Simulation summary

r2SCAN predicts that orthorhombic IrCuSiS4(101) surface [Imma, orthorhombic] (Si termination above Cu, from the bulk band edges) has a conduction band minimum below the vacuum level of 3.87 eV.